First-principles data

Formula, Symmetry, System, Method, Remark, Result
YLuGd2Si2O10, No. 2, -, HSE06, -, calculated VBM–CBM gap 6.43 eV
lithium titanium nitride (Li11Ti24N36), No. 65, (2 0 1) face, r2SCAN, -, surface formation energy 1.23 J/m2
MgCu12Bi11GdSr11S36(1 1 -1) surface, No. 6, -, r2SCAN, perhaps lowered by a distortion, surface formation energy 0.47 J/m2
W3TeS5, No. 36, -, r2SCAN+rVV10, -, volume per atom 19.6 Å³ per atom